First-principles data

* OSG network (SiCOH) of composition Si27C18O45H54 with 1.5 silicon atoms per CH3 group, one NH3 molecule: r²SCAN on r²SCAN+rVV10 geometries (remark: not checked against measurements; the glass is a bond-switching model; in some cells a lower path may be missing, or what the saddle joins is unconfirmed, or the barrier is only a lower bound for its path, or the top is approximate, as no saddle converged) energy barrier for permeation from the gas phase to the highest saddle point on the most favourable path through the glass, median across 5 simulation cells 0.13 eV, median percolation barrier for diffusion through 5 glass cells, each measured from its deepest site 0.34 eV